Computed values

GGA-PBEsol predicts that a C atom occupying a P lattice site (CP) in BeGePAs (space group Cc) (1 out of 8) has a substitution energy of 2.36 eV.
AM05 gives a Cd atom occupying an Al lattice site (CdAl) in YAlGeO5 (space group Pbam) (1 out of 4) (remark: doubtful: it includes the strain energy of another functional's geometry) a substitution energy of 8.06 eV.